DFT results

compound  space group  method  density of electronic states g(E) within roughly 0.2 eV on either side of the Fermi level [states/eV per atom]
MoW2Si6  C2/m  PBE  0.088